Simulation summary

Formula & Symmetry & Case & lab value & Functional & Remark & Formation energy [eV atom⁻¹] \\
\hline
Zn$_2$CaSb$_2$ & P-3m1, #164 & - & - & LDA & - & -0.5 \\
PbCdSSe & I-4m2, #119 & - & - & revPBE & doubtful: it includes the strain energy of another functional's geometry & -0.4 \\
Si$_5$CGe$_4$ & R3m, #160 & - & - & r2SCAN & doubtful: it includes the strain energy of another functional's geometry & 0.2 \\
4Ha-niobium diselenide & - & - & - & PET-OMat-S (machine-learned potential) & doubtful: it includes the strain energy of another functional's geometry & -0.8 \\
Ti4N4Cl3Br & Fmm2 & - & - & r²SCAN+D3(BJ)-ATM & - & -1.8 \\
Al$_{12}$As$_9$SbP$_2$ & Pm, #6 & - & - & PBE & - & -0.5 \\
GeGa$_2$Te$_4$ & R3m, #160 & - & - & rev-vdW-DF2 & - & -0.2 \\
BiSbSe$_2$Te & R3m, #160 & sheet, 1 layer & - & LDA & - & -0.1 \\
GST & Cm, #8 & - & Ge2Sb2Te5 (layered tetradymite-like, P-3m1): formation enthalpy -96.16 kJ/mol (298 K, silver-saturated, extrapolated from 455-505 K, EMF of galvanic cells) & PET-MAD-S 1.6 (machine-learned potential) & - & -0.1 \\
TiGeN2O & Cc & - & - & MACE-MPA-0 (machine-learned potential) & - & -1.2 \\
ordered Hf$_{0.75}$Zr$_{0.25}$S$_{0.5}$SeTe$_{0.5}$ & - & sheet & - & PET-OMAD-S (machine-learned potential) & - & -1.3 \\
orthorhombic magnesium silicon nitride & - & - & - & SevenNet-l3i5 (machine-learned potential) & - & -1.2 \\
AlGaInAs$_3$ & Pm, #6 & - & - & r2SCAN & - & -0.5 \\
Rh$_5$Pt$_3$ & I4/mmm, #139 & - & - & PBEsol & - & 0.0 \\
Li$_2$GeSe$_3$ & Cc, #9 & - & - & PBE & - & -0.8 \\
ordered Hf$_{0.25}$Zr$_{0.25}$Ti$_{0.5}$O$_2$ & Pm, #6 & - & - & MACE-MPA-0 (machine-learned potential) & - & -3.3 \\